First-principles data

We ran HSEsol on CsNbOBr4 in C2, no. 5 and found that its calculated VBM–CBM gap is 2.92 eV.
We ran r²SCAN on Hf3Al3C5 (hafnium aluminum carbide) in P6_3/mmc, no. 194 and found that its average volume per atom is 11.9 Å³ per atom.
We ran r²SCAN+rVV10 on the (11-20) surface of CdAlAsSe in R3m, no. 160 and found that its ionization potential (IP) is 5.79 eV.
When thallium arsenic selenide in R3m, no. 160 is calculated with r²SCAN+rVV10, the incompressibility is 25 GPa.
When Sc2GeO5 in C2/c, no. 15 is calculated with r²SCAN, the incompressibility is 154 GPa.
When Cu2InAlSe4 (copper indium aluminum selenide) in I-4, no. 82 is calculated with r²SCAN+rVV10, the lattice contribution to the thermal conductivity along a at 300 K (Boltzmann transport, r2SCAN functional) is 5.45 W m⁻¹ K⁻¹, the κ_ph(300 K) parallel to b from the Peierls–Boltzmann equation at the r²SCAN level is 5.45 W m⁻¹ K⁻¹, the lattice thermal conductivity along [001] at 300 K obtained by solving the BTE with r2SCAN force constants is 5.53 W m⁻¹ K⁻¹, the phonon MFP at 50% of cumulative κ_L at 300 K from the Boltzmann transport equation with r2SCAN is 183.4 nm, the direction-averaged phonon thermal conductivity of the isotopically pure crystal at 300 K from the Boltzmann transport equation with r2SCAN is 5.51 W m⁻¹ K⁻¹ and the four-phonon contribution to the total scattering rate of heat-carrying phonons at 300 K (BTE, r2SCAN) is 16.0 %.
We ran r²SCAN on intermetallic SrHgAl in Pnma, no. 62 and found that its E_f is -0.43 eV/atom.
When RbMnIO6 in P312, no. 149 is calculated with r²SCAN+U (remark: the magnetic order is undecided), the highest magnetic moment on any atom is 2.63 μ_B, the μ_0M_s is 0.25 T and the energy advantage of parallel spin alignment over the best alternative arrangement is 0.0 meV per magnetic atom.
We ran isotropic Eliashberg theory in r²SCAN on intermetallic KPd2In3 in Cmcm, no. 63 and found that its r2SCAN-based isotropic Migdal–Eliashberg critical temperature corrected for spin-orbit interaction where applicable is 0.2 K.
When orthorhombic distrontium silicide in Pnma, no. 62 is calculated with DD-r²SCANH with spin-orbit coupling, the lowest direct band-to-band transition energy minus band gap in DD-r2SCANH is 0.00 eV.
When ruthenium ditelluride in Pa-3, no. 205 is calculated with r²SCAN, the total magnetic moment per atom is 0.00 μB per atom.
When C14 Mo2Co3Si is calculated with r²SCAN+rVV10, the plasma frequency anisotropy ω_p,mid/ω_p,max along the principal axes is 0.87, the fraction of incident solar radiation absorbed by a flat surface is 36 %, the daylight transmittance at a film thickness of 10 nm is 11 %, the −ε_1/ε_2 at 633 nm is 0.00, the spectral reflectance at 633 nm is 61 % and the polarised reflectance contrast ΔR at 633 nm is 2 points.
When the (10-14) surface of calcite-type ferric borate in R-3c, no. 167 is calculated with r²SCAN, the ionization potential (IP) is 7.01 eV.
We ran r²SCAN on SrNdSi4 (strontium neodymium silicide) in I-4m2, no. 119 and found that its E_f is -0.54 eV/atom.
We ran r²SCAN, with independent particles on PtSbS in P2_13, no. 198 and found that its film extinction coefficient at 248 nm is 2.24 and its 248 nm refractive index (RI) of the film is 2.26.
When the (10-1) surface of NaAsTe2 in C2 is calculated with r²SCAN+rVV10, the surface energy γ is 0.30 J m⁻².